Simulation summary

crystal; case; method; shortest bond of Sn (at its best place at the wall) [Å]; Bader charge of Sn (at its best place at the wall) [e]; shortest bond of Sn (in its preferred domain) [Å]; Bader charge of Sn (in its preferred domain) [e]
Sn-for-Nb substitution at a (11-20)-plane 180° domain wall in the R3c phase of LiNbO3; Y-type domain wall, defect charge -1, position (0, 0, 0) referred to the paraelectric parent's rhombohedral cell, one defect per 82 Å² in the wall plane; r2SCAN+rVV10; 2.02; 2.63; 2.01; 2.62